Crystal  Space group  Case  Method  Remark  Result
Rb₂ReBr₆  Fm-3m  -  mTASK  not the ground state  largest on-site spin moment 2.846 μ_B
Cd₆SSe₄Te  C2  (100) surface, 6.5 Å thin film  LDA  -  computed band gap 1.41 eV
Fe₁₅Pd  Pm-3m  -  PBEsol  -  density of states within about 0.4 eV of the Fermi energy 0.953 states/eV per atom; degree of spin polarisation around EF 13.90 %; largest on-site spin moment 2.399 μ_B
La₂PdNi₃As₄  P-4m2  neutral antisite palladium on the nickel sublattice (4-fold site), supercell size: 30 atoms  PBEsol  -  density of states within about 0.4 eV of the Fermi energy 0.451 states/eV per atom